Crystal  System  Method  Remark  Result
H-terminated diamond(100)-(2×1) with one H per dimer atom  etch step (*C)2(*CH)CH + F(g) → (*C)2(*CH)C• + HF(g) (F• taking H), 1.01 nm^2 surface supercell  rev-vdW-DF2//r²SCAN+rVV10  not checked against measurements  net reaction energy including product desorption, relative to the separated reactants -1.57 eV
the reaction HCOOH* → HCOO* + H* on Ir(111) precovered with 1.9 (EtCp) per nm²  1.61 nm² cell  rev-vdW-DF2  not checked against measurements  energy of reaction with all species adsorbed separately -0.53 eV
OH-terminated α-cristobalite SiO₂(101) with 4.9 OH nm⁻² as single silanols  reaction O-SiHCl2* + O → O-SiCl2* + OH (hydrogen abstraction by a radical; following O-H* + SiHCl3 → O-SiHCl2* + HCl; the grafted Si is bonded to one O of the surface), slab area 1.63 nm² per cell  HSE06-D3(BJ)//r²SCAN+rVV10  not checked against measurements  reaction energy ΔE at the best site sampled, with reactants and products at infinite separation -0.55 eV
TiO₂ (amorphous)  reaction Ti-O + HBr → Ti-Br + H-O of one molecule with one Ti-O bond, attack on Ti bonded to 6 O, cleaving one typical 1.77 Å bond to O that bridges 2 Ti at 155°  rev-vdW-DF2 on r²SCAN+rVV10 geometries  the same calculation in r2SCAN+rVV10 missed its lab check on reaction energies; a learned potential made the glass; other bonds change too; the search is unsure in glasses with a metal; the molecule splits at another bond first; the attacked bond doesn't fully break  reaction energy relative to the gas-phase molecule and the pristine glass (negative = exothermic) 1.86 eV
Ge(001)-(2×1), bare except at the reaction site  reaction CH3* → CH2* + H* (decomposition of an adsorbed fragment; the group's H moves to a surface Ge atom that is bonded to its site, and its C atom bonds to a surface Ge atom that is bonded to its site) at neighbouring atoms of two dimers in one row (Ge-CH3 and Ge-H), periodic surface cell, 2.56 nm²  HSE06-D3(BJ)//r²SCAN+rVV10  not checked against measurements  energy of the products relative to the reactants 0.59 eV
reaction Al(Me-amd)(CH3)2* → Al(Me-amd)(CH3)* + CH3* on Al/Cu-terminated θ-CuAl2(101)  Me-amd: N,N'-dimethylacetamidinate  RPBE//rev-vdW-DF2  this method puts whole depositions too far uphill  energy of reaction with all species adsorbed separately -0.29 eV
amorphous Si₄₀O₇₀ (SiOₓ, x = 1.75)  reaction Si-Si + HCl → Si-Cl + H-Si of one molecule with one Si-Si bond, one 2.3 Å bond taken for a low-energy product, attacked Si (3 O and 1 Si neighbours) and leaving Si (3 O and 1 Si neighbours at 110°, 110° and 111° to the bond)  r²SCAN+rVV10  this method missed its lab check on reaction energies; the glass is a bond-switching model  reaction energy relative to the gas-phase molecule and the pristine glass (negative = exothermic) -0.97 eV
reaction Pt(CH3)3(Cp)* → Pt(CH2)(CH3)2(Cp)* + H* on Pt(111)  -  optB88-vdW//rev-vdW-DF2  this method puts whole depositions too far uphill; an adsorbate's ring lies on the surface, and has nearly left its metal  energy of reaction with all species adsorbed separately -1.47 eV
amorphous SnO2  reaction Sn-O + CH3OH → Sn-OCH3 + H-O of one molecule with one Sn-O bond, lowest found in a search over such bonds  r²SCAN on r²SCAN+rVV10 geometries  the same calculation in r2SCAN+rVV10 missed its lab check on reaction energies; a learned potential made the glass; the search is unsure in glasses with a metal  reaction energy relative to the gas-phase molecule and the pristine glass (negative = exothermic) 0.76 eV
fluorinated α-Al2O3(0001), with 15.3 F per nm²  ligand transfer F* + GaCl3 → Cl* + GaFCl2, which hands Cl to a top Al atom (originally bonded to 3 O and 3 F), 1.37 nm² cell  HSE06-D3(BJ)//r²SCAN+rVV10  not checked against measurements; a surface atom is also pulled from its site; the product has a lower form  net reaction energy including product desorption, relative to the separated reactants 3.13 eV; reaction energy of the product desorption step 1.53 eV
reaction C2* → 2 C* on Al/Co-terminated CoAl(110) precovered with 3.3 I per nm²  cell cross-section 0.91 nm^2  optB88-vdW//rev-vdW-DF2  not checked against measurements  energy of reaction with all species adsorbed separately -0.06 eV
a-SiC:H with 42 at.% H (modeled as Si₄₀C₄₄H₆₀)  reaction Si-C + HCl → Si-Cl + H-C of one molecule with one Si-C bond, at one 1.9 Å bond chosen for a low-lying TS, where the attacked Si has 4 C neighbors and the leaving C has 4 Si, at 84°, 104° and 136° to the bond  r²SCAN+rVV10  this method missed its lab check on reaction energies; the glass is a bond-switching model  reaction energy relative to the gas-phase molecule and the pristine glass (negative = exothermic) -0.02 eV
reaction CH4* → CH3* + H* on Si-terminated IrSi(011) (axes b < a < c) precovered with 8.9 CH3 per nm²  cell cross-section 1.57 nm^2  r²SCAN+rVV10//rev-vdW-DF2  not checked against measurements; the layer rearranges into a lower form than its reference; the layer has a lower arrangement that the search missed  energy of reaction with all species adsorbed separately 0.27 eV
reaction Zr(N(CH3)2)2* → Zr(CH3NCH2)(N(CH3)2)* + H* on Al-terminated D023-ZrAl3(110)  -  RPBE//rev-vdW-DF2  this method puts whole depositions too far uphill  energy of reaction with all species adsorbed separately 0.16 eV
elementary step CH₃CH₂OH* + F* ⟶ CH₃CH₂O* + HF* on F-precovered Ru(0001) at 11.8 F per nm²  cell cross-section 1.02 nm^2  r²SCAN+rVV10//rev-vdW-DF2  not checked against measurements; an adsorbed state may be short-lived  energy of reaction with all species adsorbed separately -0.44 eV
the reaction CH3CH2CHC* → CH3CHCHC* + H* on Al/Ru-terminated RuAl(110)  -  r²SCAN+rVV10//rev-vdW-DF2  not checked against measurements; the slab's lower magnetic state isn't used  energy of reaction with all species adsorbed separately -0.40 eV
Si₄₀O₄₀N₁₈C₁₀H₁₄ model of amorphous SiOCN with 11 at.% hydrogen  reaction Si-N + H2S → Si-SH + H-N of one molecule with one Si-N bond, lowest value found among bonds of this type  PBE0-D3(BJ) on r²SCAN+rVV10 geometries  the same calculation in r2SCAN+rVV10 missed its lab check on reaction energies; the glass is a bond-switching model  reaction energy relative to the gas-phase molecule and the pristine glass (negative = exothermic) -0.81 eV
pristine TiN(100) surface  etch step *NH2 + *NH → *N + NH3(g) (NH3 forming from NH2 and a neighbouring NH; once the site has reacted with 3 HF), 1.16 nm^2 surface supercell  RPBE//r²SCAN+rVV10  not checked against measurements; other bonds change too; the initial surface may have a lower form; the reference surface relaxed to a lower form  ΔE_r to the separated products at the best site found -0.02 eV
reaction TaCp2(NH)* → TaCp2N* + H* on N-terminated ε-TaN(10-11)  -  r²SCAN+rVV10//rev-vdW-DF2  this method puts whole depositions too far uphill; an adsorbate's ring lies on the surface, and has nearly left its metal  energy of reaction with all species adsorbed separately -0.56 eV
amorphous GeSe2  reaction Ge-Se + H2O → Ge-OH + H-Se of one molecule with one Ge-Se bond, at one 2.41 Å bond picked for a low transition state, with the attacked Ge bonded to 4 Se, and the leaving Se to 2 Ge at an angle of 108° to the bond  rev-vdW-DF2 on r²SCAN+rVV10 geometries  the same calculation in r2SCAN+rVV10 missed its lab check on reaction energies; a learned potential made the glass  reaction energy relative to the gas-phase molecule and the pristine glass (negative = exothermic) -0.05 eV
the reaction CH3CH2I* → CH3CHI* + H* on Mo(110) precovered with 8.9 Cl per nm²  1.12 nm² cell  rev-vdW-DF2  not checked against measurements; the layer rearranges into a higher form than its reference, and a lower one may exist  energy of reaction with all species adsorbed separately 1.43 eV
the reaction CHCHCH* → CHCHC* + H* on Rh(100)  -  r²SCAN+rVV10//rev-vdW-DF2  not checked against measurements  energy of reaction with all species adsorbed separately 0.18 eV
the reaction CHCHC* → CHC* + CH* on Si-terminated HfSi(210) (axes b < c < a)  -  rev-vdW-DF2  not checked against measurements  energy of reaction with all species adsorbed separately 0.70 eV
decomposition of the NO adsorbate to N and O adatoms on aluminum-terminated Ni₂Al₃(101̄1)  -  rev-vdW-DF2  not checked against measurements  energy of reaction with all species adsorbed separately -3.49 eV